Computed values

- gaseous Nb(O)HEt2, name: diethylhydridooxoniobium: ωB97X-D3(BJ) Hirshfeld charge q(Nb) 0.71 e, Hirshfeld charge q(O) -0.40 e, Hirshfeld charge of the lone H atom attached to the central Nb atom -0.18 e, Hirshfeld charge on each ethyl group -0.06 e